Formula	Space group	System	Method	Remark	Result	observed
Ga9NAs8	No. 157	+0.8% biaxial strain parallel to (10-10)	DFT-HSE06	-	calculated band gap 0.28 eV	-
Ga2AlP2Sb	No. 8	-1% biaxial strain parallel to (100)	DFT-PBEsol	-	volume 22.4 Å³ per atom	-
Cd3MgO4	No. 215	uniaxial strain ε = -1.5% along [110]	DFT-r2SCAN	without LO-TO splitting	highest zone-center phonon frequency 507 cm⁻¹	-
Ba2HFI2	No. 115	uniaxial strain ε = +1.6% along [110]	DFT-PBEsol	-	energy relative to the unstrained cell 1.080 meV/atom; uniaxial stress, positive in tension 0.780 GPa	-
AgNiY2	No. 38	[001], [100] shear strain component = +6.75%	DFT-PBEsol	without LO-TO splitting	highest zone-center phonon frequency 191 cm⁻¹	-
R-niobium(V) oxide	-	uniaxial strain ε = -1% along [010]	DD-r2SCANH	-	calculated smallest direct gap 5.121 eV	unstrained Nb2O5 (orthorhombic, Pbam): band gap 3.5 eV
Zn2Ca3Ba	No. 99	-	PET-OMAD-S (machine-learned potential)	-	volume 31.6 Å³ per atom	-
CoMo2Ti3	No. 123	-	PET-OMat-S (machine-learned potential)	-	elastic constant C44 22.48 GPa; Poisson's ratio (Hill average) 0.412; longitudinal speed of sound in a polycrystal 5.344 km/s; transverse speed of sound in a polycrystal 2.067 km/s; elastic Debye temperature 283.3 K	-
SnGeS4	No. 82	+1.5% biaxial strain parallel to (100)	DFT-HSE06	-	volume 27.8 Å³ per atom	-
Pd5SiAs	No. 123	-	DFT-HSE06	-	calculated band gap 0.00 eV	-
CaInSI	R3m	-	mTASK	-	calculated band gap 3.24 eV	-
Cd2TaTi	No. 123	-	SCAN+rVV10	-	net magnetic moment 0.29 μB per atom	-
HfTi2SiO8	Imm2	-	DFT-PBEsol	-	lowest optical phonon at the zone centre (negative if imaginary) -150.5 cm⁻¹; mean electronic relative permittivity 6.192; long-wavelength refractive index (mean over directions) 2.488	-
ScZnAlO4	R3m	-2.4% uniaxial strain along [0001]	mBJ	-	calculated band gap 5.00 eV	-
Hg2SnGeP4	I-4	-	DFT-r2SCAN	-	lattice constant a 5.819 Å; lattice constant c 11.29 Å; density 6.224 g/cm³; mean distance to the nearest neighbour 2.421 Å; mean distance from P to its 4 nearest neighbours 2.498 Å	-
Zr3Si3N8	No. 166	-	optB86b-vdW	-	hole mass (harmonic mean over directions) 0.646 m_e; energy of mixing from Si3N4 and Zr3N4 in the Fd-3m structure 288.0 meV/atom	-
Zn6Pd3Ta2Zr	No. 44	-	DFT-PBEsol	-	formation energy -0.26 eV per atom	-
InAgAuPd	No. 131	-	optB88-vdW	-	density of states within about 0.2 eV of the Fermi level 0.370 states/eV per atom	-
CoSi (cobalt monosilicide)	No. 62	-2.4% biaxial strain parallel to (001)	DFT-r2SCAN	-	longest distance from Co to its first shell of neighbours 2.363 Å; strain normal to the (001) plane 2.040 %	-
Sn2Ge3SeTe4	R3m	-	B3LYP	-	calculated smallest direct gap 1.347 eV	-
Bi2Mg2AsP	No. 5	-	TPSS	-	volume 26.8 Å³ per atom	-
GaAuHf4N2	No. 187	-	DFT-r2SCAN	-	density of states within about 0.2 eV of the Fermi level 0.309 states/eV per atom	-
ScLaAs	No. 129	-	DFT-HSE06	-	density of states within about 0.2 eV of the Fermi level 0.772 states/eV per atom; shear modulus (Hill average) 45.43 GPa; Young's modulus (Hill average) 112.6 GPa; elastic constant C11 120.8 GPa; elastic constant C12 60.60 GPa; elastic constant C13 35.88 GPa	-
CoFeSc3Mg	No. 139	-	DFT-r2SCAN	doubtful: the cells may be in different spin or electronic states, so their differences needn't come from the stated change	highest zone-centre vibration of the computed cell 322.6 cm⁻¹; energy of mixing from MgSc3Co2 and MgSc3Fe2 in the P4/mmm structure 18.73 meV/atom	-
BaSiF6 (barium fluorosilicate)	No. 166	uniaxial strain ε = +3% along [0001]	PET-MAD-S 1.6 (machine-learned potential)	without LO-TO splitting	highest zone-center phonon frequency 699 cm⁻¹	-
ZrY2As3	No. 139	-	DFT-HSE06	-	formation energy -1.61 eV per atom	-
CsBiTe2	R-3m	-	DFT-PBEsol	-	shear modulus (Hill average) 14.61 GPa; Young's modulus (Hill average) 37.16 GPa; elastic constant C11 46.37 GPa; elastic constant C12 12.69 GPa; elastic constant C13 19.81 GPa	-
La2Rh	R-3m	-	PET-MAD-S 1.6 (machine-learned potential)	-	elastic constant C44 19.26 GPa; Poisson's ratio (Hill average) 0.326; longitudinal speed of sound in a polycrystal 2.932 km/s; transverse speed of sound in a polycrystal 1.491 km/s; elastic Debye temperature 157.7 K	-
CuAg2PS4	No. 82	-	TASK	-	hole mass (harmonic mean over directions) 0.939 m_e	-
ScAt3	No. 63	-	PET-MAD-S 1.6+D3(BJ) (machine-learned potential)	doubtful: it relaxed to a cell whose proportions differ from the given one's by over 8%	bulk modulus 22 GPa	-
GaAuMgSe3	No. 8	-	TM	-	density of states within about 0.2 eV of the Fermi level 0.037 states/eV per atom	-
ZrSc3	No. 123	-	DFT-r2SCAN	-	formation energy 0.04 eV per atom	-